Calculated properties

Q: What does PET-MAD corrected by r2SCAN, by classical dynamics give for Cu2Se (space group P43212) (element: Cu, temperature: 600, vacancies: 0) (remark: from a line fitted to a curved Arrhenius plot)?
A: The activation energy for Cu diffusion in the perfect crystal from MD with a DFT-corrected potential is 0.25 eV.